{"formula": "GeLi₂PbS₄", "sg": "I-42m", "xc": "r²SCAN", "electrons per atom (filled shells, S 3p)": 4.8, "band centre from the valence band top (filled shells, S 3p) [eV]": -1.92}
{"formula": "Ba2AlUS6", "sg": "Fm-3m", "xc": "r²SCAN", "electrons per atom (filled shells, S 3p)": 4.8, "band centre from the valence band top (filled shells, S 3p) [eV]": -2.32}
{"formula": "CuIr₉V₂", "sg": "P4/mmm", "xc": "r²SCAN", "electrons per atom (filled shells, V 3d)": 3.8, "band centre from the Fermi level (filled shells, V 3d) [eV]": -2.60, "electrons per atom (filled shells, Ir 5d)": 7.9, "band centre from the Fermi level (filled shells, Ir 5d) [eV]": -3.58, "electrons per atom (filled shells, Cu 3d)": 9.6, "band centre from the Fermi level (filled shells, Cu 3d) [eV]": -2.99}
{"formula": "KMoNbO₆", "sg": "P3", "xc": "r²SCAN", "electrons per atom (filled shells, O 2p)": 4.8, "band centre from the valence band top (filled shells, O 2p) [eV]": -1.74}